Computed values

* SnS2 (Fd-3m), (001) surface, 7.9 Å film: PET-MAD-S 1.6 (machine-learned potential) surface energy σ 0.4 J/m2
* ordered InP0.6As0.4(11-20) (R3m), 6.3 Å thick layer: DFT-PBEsol surface energy σ 0.7 J/m2
* InGa2P2As(010) (Cm), 4.0 Å thick layer: DFT-PBEsol surface energy σ 0.6 J/m2
* fluorite-type CoSi2(111), 18.4 Å thick layer: SevenNet-0 (machine-learned potential) surface energy σ 0.9 J/m2